DFT results

Task: estimate the HISS result for the strontium calcium phosphide SrCaP in P2/m, monoclinic (remark: doubtful: it includes the strain energy of another functional's geometry).
Answer: ΔE_mix vs. R-3m Sr₂P and R-3m Ca₂P 1.704 meV per atom